DFT results

TaVS2Se2, atomically thin sheet, at the lattice parameters of TaNbS2Se2 | PBE (remark: doubtful) | N(E) within ~0.2 eV of E_F: 0.517 states/eV per atom
rhombohedral Cu3SbSe4 [#160], at p = 1.5 GPa | r2SCAN | N(E) within ~0.2 eV of E_F: 0.527 states/eV per atom
Sr2CuO2I2, atomically thin sheet, ε_biax = +1% in plane | PBE (remark: doubtful) | N(E) within ~0.2 eV of E_F: 0.152 states/eV per atom | mean normal membrane stress (tension positive): 1.323 N/m
SnGe9 [R3m], -3.6% uniaxial strain along [1-100] | PBEsol (remark: doubtful: the k-mesh, or the interpolation on it, may be too coarse) | N(E) within ~0.2 eV of E_F: 0.060 states/eV per atom